splitting of surface-bound N₂H₄ into surface-bound NH₂NH and one H adatom on Mo(110) with C6H5C2H5 preadsorbed at an areal density of 1.1 nm⁻², 1.75 nm² cell, PhEt: ethylbenzene
functional: r2SCAN+rVV10//rev-vdW-DF2
remark: the same calculation in rev-vdW-DF2 missed its lab check on clean surfaces' barriers; any barrier to entering the layer is left out
apparent activation barrier, referenced to the gas-phase reactant: -1.16 eV

the reaction Ru(cymene)(tmm)* → Ru(cyclo[C(C(CH3)2)CHCHC(CH3)CHCH])(tmm)* + H* on Ru(0001) precovered with 5.0 H per nm², 1.59 nm² cell, cymene: p-cymene, tmm: trimethylenemethane
functional: optB88-vdW//rev-vdW-DF2
remark: the same calculation in rev-vdW-DF2 missed its lab check on clean surfaces' barriers; the search may have missed a lower arrangement of the layer; any barrier to entering the layer is left out
apparent activation barrier, referenced to the gas-phase reactant: -1.32 eV